Formula  Symmetry  Method  Result
K$_2$LiCaAg  P4/nmm  DFT (r2SCAN)  absorption length at 30.4 nm (TDDFT) 36.5 nm; absorption length at 58.4 nm (TDDFT) 39.1 nm; TDDFT reflectance at 30.4 nm 0.34 %; TDDFT reflectance at 58.4 nm 0.50 %
HfMnB4  P6/mmm  DFT-LDA  absorption length at 30.4 nm (TDDFT) 13.4 nm; absorption length at 58.4 nm (TDDFT) 7.9 nm; TDDFT reflectance at 30.4 nm 1.49 %; TDDFT reflectance at 58.4 nm 29.4 %
cubic perovskite CsMgCl$_3$  Pm$\bar{3}$m  DFT-LDA  absorption length at 30.4 nm (TDDFT) 165.0 nm; absorption length at 58.4 nm (TDDFT) 10.1 nm; TDDFT reflectance at 30.4 nm 0.38 %; TDDFT reflectance at 58.4 nm 13.6 %; ratio of the absorption depth at 30.4 nm to that at 58.4 nm 16.4
Cl6Cs2LiSb  Fm-3m  DFT-LDA  absorption length at 30.4 nm (TDDFT) 125.8 nm; absorption length at 58.4 nm (TDDFT) 12.8 nm; TDDFT reflectance at 30.4 nm 0.32 %; TDDFT reflectance at 58.4 nm 10.0 %; ratio of the absorption depth at 30.4 nm to that at 58.4 nm 9.8
Ta$_4$ReC$_5$  R3m  DFT-LDA  absorption length at 30.4 nm (TDDFT) 7.1 nm; absorption length at 58.4 nm (TDDFT) 5.7 nm; TDDFT reflectance at 30.4 nm 2.9 %; TDDFT reflectance at 58.4 nm 30.3 %
BRe2Tc  Cmcm  DFT-LDA  absorption length at 30.4 nm (TDDFT) 26.6 nm; absorption length at 58.4 nm (TDDFT) 4.3 nm; TDDFT reflectance at 30.4 nm 0.26 %; TDDFT reflectance at 58.4 nm 42.0 %
MgAl$_2$O$_4$ spinel  -  DFT (r2SCAN)  absorption length at 30.4 nm (TDDFT) 27.2 nm; absorption length at 58.4 nm (TDDFT) 5.8 nm; TDDFT reflectance at 30.4 nm 0.94 %; TDDFT reflectance at 58.4 nm 23.7 %
Os2AlSi  P4/mmm  DFT-LDA  absorption length at 30.4 nm (TDDFT) 29.8 nm; absorption length at 58.4 nm (TDDFT) 7.1 nm; TDDFT reflectance at 30.4 nm 0.98 %; TDDFT reflectance at 58.4 nm 35.0 %